| formula | space group | system | theory | remark | result |
|---|---|---|---|---|---|
| monoclinic HfO2 | - | (V_O–W_Hf) defect complex, S = 1/2 center of charge +1 and roughly C1 symmetry, on the O site coordinated by 4 Hf at 2.20 Å on average | DD-PBE0 on HSE06 geometries | - | net spin on all the Hf atoms -0.03 electrons; net spin on all the O atoms 0.19 electrons; net spin on all the W atoms 0.84 electrons |
| HfZrO4 | Pc | Mg on Hf's site next to Ti on Hf's site, polar orthorhombic phase, Hf and Zr in alternate (001) planes, charge -1, spin 1/2, about C1 symmetry | r²SCAN on HSE06 geometries | this charge is never the stable one | net spin on all the Hf atoms -0.01 electrons; net spin on all the Mg atoms -0.01 electrons; net spin on all the O atoms 1.04 electrons; net spin on all the Ti atoms 0.00 electrons; net spin on all the Zr atoms -0.02 electrons |
| hafnon (HfSiO4) | - | (P_Si–N_O) defect complex, q = +1, S = 1/2, approximate Cs symmetry | HSE06 | - | net spin on all the Hf atoms -0.01 electrons; net spin on all the N atoms 0.84 electrons; net spin on all the O atoms 0.16 electrons; net spin on all the P atoms 0.01 electrons; net spin on all the Si atoms 0.00 electrons |